Computed values

According to PBE, Mo2ReB2 (P4/mbm) has a net spin moment of 0.00 μB/atom.

At the r2SCAN level, cubic Cs2NaAu6Bi (Fm-3m) shows a net spin moment of 0.00 μB/atom.